Computed values

formula	space group	case	theory	lowest optical phonon at the zone centre (negative if imaginary) [cm⁻¹]
tetragonal K2CdCl2Br2	No. 139	in the Rb2CdCl2Br2 lattice	PBE0	24.94